ordered HgTe0.5S0.5 (space group I-42d, no. 122), start: r²SCAN by G0W0's levels and their symmetry (from r²SCAN, with HSE06's spin-orbit coupling) => margin of the class by G0W0 0.16 eV, inversion energy by G0W0 (negative if inverted) -0.36 eV
LiCa2AlSi2 (space group Ibam, no. 72), start: HSE06 by G0W0@HSE06 with spin-orbit coupling => margin of the class by G0W0 0.93 eV, inversion energy by G0W0 (negative if inverted) 0.93 eV
B6C (space group C2/m, no. 12), start: HSE06 by G0W0@HSE06 with spin-orbit coupling => margin of the class by G0W0 0.62 eV, inversion energy by G0W0 (negative if inverted) 0.62 eV
β-As2Te3 (space group R-3m), start: HSE06 by G0W0@HSE06 with spin-orbit coupling => margin of the class by G0W0 0.23 eV, inversion energy by G0W0 (negative if inverted) 0.23 eV
Sc2Te3 (space group C2/m), start: HSE06 by G0W0@HSE06 with spin-orbit coupling => margin of the class by G0W0 0.67 eV, inversion energy by G0W0 (negative if inverted) 0.67 eV
AuAt (space group F-43m), start: HSE06 by G0W0@HSE06 with spin-orbit coupling => margin of the class by G0W0 1.29 eV, inversion energy by G0W0 (negative if inverted) -1.29 eV
TlBiSe2 (space group R-3m, no. 166), start: HSE06 by G0W0@HSE06 with spin-orbit coupling => margin of the class by G0W0 0.06 eV, inversion energy by G0W0 (negative if inverted) 0.06 eV
CaPb3TeS3 (space group Pm-3m, no. 221), start: HSE06 by G0W0@HSE06 with spin-orbit coupling => margin of the class by G0W0 0.15 eV, inversion energy by G0W0 (negative if inverted) 0.15 eV
PbBi2Te2Se2 (space group R-3m, no. 166), start: HSE06 by G0W0@HSE06 with spin-orbit coupling => margin of the class by G0W0 0.33 eV, inversion energy by G0W0 (negative if inverted) -0.33 eV